At the DFT (r2SCAN) level, Ga6NP3As2 (space group Pm) shows a mean nearest-neighbour (NN) distance of phosphorus for a coordination number of 4 of 2.343 Å.

At the DFT (r2SCAN) level, CdIn2SnAs2P2 (space group Fmm2) shows a mean nearest-neighbour (NN) distance of phosphorus for a coordination number of 4 of 2.567 Å.

According to DFT (r2SCAN), Mg4In2AsPN8 (space group Pm) has a mean nearest-neighbour (NN) distance of phosphorus for a coordination number of 4 of 1.666 Å and a mean nearest-neighbour (NN) distance of arsenic for a coordination number of 4 of 1.803 Å.

At the DFT (PBEsol) level, La₂CdZnSbPO₂ (space group I2₁2₁2₁) shows a mean nearest-neighbour (NN) distance of phosphorus for a coordination number of 4 of 2.594 Å.

According to hybrid DFT (HSE06), In₅AlAs₄P₂ (space group P1) has a mean nearest-neighbour (NN) distance of phosphorus for a coordination number of 4 of 2.541 Å.

According to DFT (r2SCAN), Co₄AsP₃S₄ (space group Cm) has a mean nearest-neighbour (NN) distance of phosphorus for a coordination number of 4 of 2.222 Å and a mean nearest-neighbour (NN) distance of arsenic for a coordination number of 4 of 2.286 Å.